Calculated properties

| Compound | Space group | Case | Theory | Remark | Result | experiment |
|---|---|---|---|---|---|---|
| Cd3S2Se | Cc | - | DFT-r2SCAN | - | V/N 27 Å3/atom | - |
| Cd3ZnS4 | R3m | (11-20) surface, 10.1 Å film | DFT-HSE06 | - | E_vac − E_VBM 6.6 eV | - |
| Al4CdSbAs3Se | Pm | - | DFT-r2SCAN | doubtful | m_e* 0.19 mₑ | - |
| GaIn2Sb3 | C2/m | (001) surface plane, 16.8 Å thick layer | DFT-PBEsol | - | calculated bandgap 0.0 eV | - |
| Zr6NiCl15 | Im-3m | S substituting for Cl (site 1 of 2), 1 in 30 | WC | - | electronic DOS in a window of about ±0.4 eV centered on the Fermi energy 0.290 states/eV per atom | - |
| In4Ga3Sb7 | Cm | neutral Ga vacancy (site 1 of 3), 42-atom cell | r2SCAN+rVV10 | - | calculated highest occupied to lowest unoccupied eigenvalue gap 0.000 eV | - |
| zinc-blende manganese mononitride | - | substitutional Co impurity at the Mn site (Co_{Mn}), 1 of 16 replaced | AM05 | doubtful: the average over energy may be far from the value at the Fermi level itself, and can even change the other way | electronic DOS in a window of about ±0.4 eV centered on the Fermi energy 0.902 states/eV per atom | - |
| TlThTe2Br | P21/m | (010) surface plane, 8.9 Å thick layer | r2SCAN+SOC | - | CBM depth below vacuum 3.8 eV | - |
| γ2-Mn5Al8 | R3m | Mg substituting for Al (next to 9 Al and 3 Mn), 1 in 16 | AM05 | - | electronic DOS in a window of about ±0.4 eV centered on the Fermi energy 0.750 states/eV per atom; electron spin polarization in an energy window around E_F -12.07 %; net spin magnetization integrated over the cell 23.75 μB; maximum local spin moment 2.737 μB | - |
| SrCu2Se2 | P-3m1 | (11-20) surface, 10.3 Å film | HISS | - | calculated bandgap 2.2 eV | - |
| MgZn4Se4Te | Imm2 | (010) surface, 6.1 Å film | DFT (LDA) | - | E_vac − E_VBM 5.5 eV | - |
| Cu2BaO2 | I41/amd | substitutional Zn impurity at the Cu site (Zn_{Cu}), 1 of 12 replaced | DFT-PBEsol | doubtful: the moment doesn't fit the electron count, so bands are partly filled on this k-mesh | net spin magnetization integrated over the cell 0.555 μB; maximum local spin moment 0.057 μB | - |
| ordered InP0.5Sb0.5 | Pm | - | DFT-r2SCAN | - | unit-cell edge length a 6.199 Å; unit cell dimension b 4.407 Å; c-axis lattice parameter 13.24 Å | - |
| Pt2S3Se | P21/m | sheet, 2 layers | r2SCAN+D3(BJ) | - | E_vac − E_VBM 5.7 eV | - |
| Mo2TaTi | Cmcm | (001) surface plane, 9.0 Å thick layer | DFT-HSE06 | doubtful: it includes the strain energy of another functional's geometry | surface energy 2.5 J/m^2 | - |
| CsGdCdSe3 | Cmcm | neutral Cd vacancy, 36-atom cell, from the pure elements | DFT-r2SCAN | doubtful: the run may have ended in a false, metastable or unconverged electronic or spin state | E_form 3.6 eV | - |
| ZnPdNiLa2 | Cm | - | MACE-MPA-0 (machine-learned potential) | - | B_0 65 GPa | - |
| RbAuS2 | P4/mbm | (101) surface, 14.5 Å film | r2SCAN+SOC | - | CBM depth below vacuum 3.3 eV | - |
| Cu4Hf3Ge2 | P-62m | - | PET-MAD-S 1.6 (machine-learned potential) | - | V/N 15 Å3/atom | - |
| PtNb | P4/mmm | substitutional Zr impurity at the Nb site (Zr_{Nb}), 1 of 16 replaced | DFT-PBEsol | - | electronic DOS in a window of about ±0.4 eV centered on the Fermi energy 0.626 states/eV per atom | - |
| AlAg5 | P-3m1 | - | PET-OMat-S (machine-learned potential) | - | V/N 18 Å3/atom | - |
| CoSc2SiGe | C2/m | - | DFT-r2SCAN | - | V/N 16 Å3/atom | - |
| VPtAl2 | P4/mmm | - | SOGGA | doubtful: the average over energy may be far from the value at the Fermi level itself, and can even change the other way | electronic DOS in a window of about ±0.4 eV centered on the Fermi energy 0.749 states/eV per atom | - |
| AlIr6Nb2Si3 | I4mm | - | DFT-PBEsol | - | formation energy -0.7 eV per atom | - |
| Ga4MnTi | P4/mmm | substitutional vanadium impurity at the Ti site, 1 of 4 replaced | r2SCAN+rVV10 | doubtful: the cells may be in different spin or electronic states, so their differences needn't come from the stated change | substitution energy 0.1 eV | - |
| Al2InAs2Sb | I-4m2 | - | DFT (LDA) | doubtful: it includes the strain energy of another functional's geometry | formation energy -0.3 eV per atom | - |
| zinc-blende boron nitride | - | substitutional Cd impurity at the B site (Cd_{B}), 1 of 27 replaced | DFT-HSE06 | doubtful: it includes the strain energy of another functional's geometry | substitution energy 13.7 eV | - |
| FeRuP4 | P2/m | (110) surface plane, 7.3 Å thick layer | HISS | - | E_vac − E_VBM 5.2 eV | - |
| dizirconium silicide (Zr2Si) | I4/mcm | substitutional Al impurity at the Zr site (Al_{Zr}), 1 of 16 replaced | DFT-r2SCAN | - | electronic DOS in a window of about ±0.4 eV centered on the Fermi energy 0.564 states/eV per atom | - |
| Zr2N2ClI | Pmm2 | - | HSE06+D3 | - | unit-cell edge length a 3.623 Å; unit cell dimension b 4.097 Å; c-axis lattice parameter 9.060 Å; theoretical density 4.604 g/cc; average nearest-neighbor distance 2.352 Å; average distance between Cl and its 2 nearest neighbours 2.635 Å | - |
| BiSbSSe2 | P2/m | - | r2SCAN+D3(BJ) | - | average distance between Bi and its 6 nearest neighbours 2.896 Å; average distance between Sb and its 6 nearest neighbours 2.854 Å | - |
| silver antimony sulfide (AgSbS2) | P2/c | - | DFT-r2SCAN | - | calculated bandgap 0.9 eV | AgSbS2 (phase not stated): band gap = 1.72 eV |